Calculated properties

HSE06 run on C14H10O4N2 (space group P-1) finished: computed minimum vertical gap between the valence and conduction bands = 3.04 eV, computed E_g^SOC = 2.78 eV
r2SCAN run on Ti2BaAs2 (space group I4/mmm, no. 139) finished: 4p orbital population per As atom (occupied states) = 4.3, E_F-referenced center of mass of the occupied As 4p partial DOS = -3.14 eV
r2SCAN run on Ga3ZnCu12 (space group P4/mmm, no. 123) finished: ΔE_f = -0.09 eV atom⁻¹
r2SCAN+U run on Na2Ba6Mn2Ru2O17 (space group P63/mmc) finished: 5p orbital population per Ba atom (occupied states) = 5.9, mean energy of the filled barium 5p states measured from the valence band edge = -11.54 eV, 3d orbital population per Mn atom (occupied states) = 4.8, mean energy of the filled manganese 3d states measured from the valence band edge = -4.77 eV, 4d orbital population per Ru atom (occupied states) = 5.6, mean energy of the filled ruthenium 4d states measured from the valence band edge = -4.13 eV